Calculated properties

1. α-AlF₃ (011̄2) surface with one additional AlF₃ unit on it, ligand transfer F* + AlCl(CH3)2 → Cl* + AlF(CH3)2, which hands Cl to the added Al atom (originally bonded to 5 F; already with 2 Cl in place of as many F), 1.92 nm² cell: r2SCAN+rVV10 change in zero-point energy on adsorption, before reaction 0.02 eV, zero-point vibrational energy correction to the overall reaction energy, separated reactants to separated products -0.01 eV
2. hydroxylated α-cristobalite SiO₂(101) (single silanols, 4.9 OH/nm²), band of the O-H stretch of OH bonded to Hf (the highest in wavenumber of 3 such; one mode per cell) at the reacting site after the step O-HfCl(OH)2* + H2O → O-Hf(OH)3* + HCl (earlier: HfCl4 binds at O-H and loses Cl as HCl, then H2O replaces the grafted group's Cl with OH, releasing HCl (twice)), 1.6 nm² cell: PBEsol (remark: not checked against measurements; the product may have lower forms; rough, from few k-points) integrated IR absorption intensity per cell, summed over both in-plane polarisations 80 km/mol
3. gaseous WO(OMe), name: methoxooxotungsten: binary-encounter-Bethe (BEB) theory on G0W0 levels//ωB97X-D3(BJ) (remark: not checked against measurements) electron-impact total ionization cross section (TICS) at 10 eV 0.315 Å², electron-impact total ionization cross section (TICS) at 12 eV 0.887 Å², electron-impact total ionization cross section (TICS) at 15 eV 2.38 Å², electron-impact total ionization cross section (TICS) at 20 eV 4.89 Å², electron-impact total ionization cross section (TICS) at 30 eV 8.33 Å², electron-impact total ionization cross section (TICS) at 50 eV 11.2 Å²
4. near-interface H_i at the GaN(0001)/pseudomorphic Al₀.₅Ga₀.₅N interface, 5.1 Å into the GaN from interface 2, the N face, (000-1), of GaN against Al0.5Ga0.5N, bonded to 1 N at charge +1, bonded to 3 Ga at charge -1: HSE06 (remark: one site in one model; shallow levels aren't counted; its depth differs with its charge) charge state with minimum formation energy at the GaN VBM 1 e, charge state with the lowest formation energy for EF at the CBM of GaN -1 e
5. the reaction BH2OC(CH3)(CHC(CH3)(O))* → acac* + BH2* on Mo(321), acac: acetylacetonate: rev-vdW-DF2 (remark: this method missed its lab check; a lower, chelated state may have been missed) intrinsic activation energy of the surface step, from the adsorbed reactant 0.45 eV
6. zinc-blende ZnS (space group No. 216), (V_S–Hᵢ) defect complex, charge +1, atom: S with 4 Zn at 2.25 to 2.37 Å, 3.8 Å from the defect: r²SCAN ground-state q_Bader(S) -0.93 e, defect-induced change in the Bader charge on sulfur 0.01 e
7. zircon-type ZrSiO₄, (La_Zr–La_Zr) defect complex, charge +2, spin 2, about C2 symmetry, nucleus: O with 1 Si at 1.66 Å, 1 Zr at 2.15 Å and 1 La at 2.73 Å, 5.14 Å from the atom with the most spin, mean of 2 alike: HSE06 (remark: the defect's images may have set the spin's place) ¹⁷O principal hyperfine coupling constant (smallest in magnitude) 4.01 MHz, ¹⁷O A-tensor eigenvalue of intermediate magnitude 4.42 MHz, principal component of A(¹⁷O) with the largest absolute value -56.5 MHz, core-polarisation term of the isotropic ¹⁷O HFCC 17.1 MHz
8. bixbyite yttrium oxide, (Ca_Y–N_O) defect complex, charge +3, C1 symmetry, atom: the defect's N, with 2 O, 1 Ca and 3 Y as neighbours: r²SCAN Einstein frequency along the stiffest axis (all other atoms fixed) 867 1/cm, Einstein-oscillator wavenumber ν̃_E for one atom vibrating along its second-stiffest axis in an otherwise rigid lattice 708 1/cm, Einstein wavenumber along the softest principal axis (all other atoms fixed) 205 1/cm
9. w-aluminum nitride, Na_Al center, charge 0, spin 1, about Cs symmetry, nucleus: N with 3 Al at 1.88 to 1.91 Å and 1 Na at 2.21 Å, with the most spin, mean of 2 alike: r2SCAN on HSE06 geometries (remark: in a test radical the isotropic part was over 25% off the all-electron value) isotropic ¹⁴N hfcc 20.0 MHz, ¹⁴N anisotropic hyperfine constant b (A∥ = a + 2b) 16.8 MHz
10. H₂O/Ru(101̄5) precovered with tmm at a density of 2.2 nm⁻², 1.35 nm² cell, tmm: trimethylenemethane: RPBE//rev-vdW-DF2 (remark: the same calculation in rev-vdW-DF2 missed its lab check on clean surfaces; the layer rearranges into a lower form than its reference; the search may have missed a lower arrangement of the layer) adsorption energy (negative values indicate binding) -0.12 eV, shift in adsorption energy vs. the clean surface (positive if weaker) 0.28 eV
11. InGaZnO4 (space group P2/m), Ga on Zn's site next to a vacancy of In, with its cations ordered, on the In site with 6 O neighbours at a mean 2.19 Å, net spin 1 μB at charge -1 and 0 μB at charge -2: DD-r2SCAN (remark: such values missed their lab check) E(q = -1, Req of q = -2) − E(q = -1, Req of q = -1) 1.18 eV, SHR in charge state -1, from the geometry of charge state -2 37, effective phonon frequency ħΩ for charge state -1 in the -1/-2 configuration coordinate diagram 28 meV, E(q = -2, Req of q = -1) − E(q = -2, Req of q = -2) 1.30 eV, SHR in charge state -2, from the geometry of charge state -1 35, effective phonon frequency ħΩ for charge state -2 in the -1/-2 configuration coordinate diagram 33 meV
12. one Se atom on suspended graphene with a hexagonal hexavacancy whose 6 edge carbons are substituted with O: transition-state theory on r2SCAN+rVV10 (remark: not checked against measurements; the atom probably desorbs more easily than it passes; assumes that the spin changes freely; rough, by a factor of ten or more; no tunnelling) log₁₀(k/s⁻¹) for through-sheet barrier crossing from the landing site at 25 °C -9.7, log10(A / s⁻¹) for passage through the sheet from the landing site at 25 °C 12.9, log₁₀(k/s⁻¹) for through-sheet barrier crossing from the landing site at 400 °C 2.9, log10(A / s⁻¹) for passage through the sheet from the landing site at 400 °C 12.9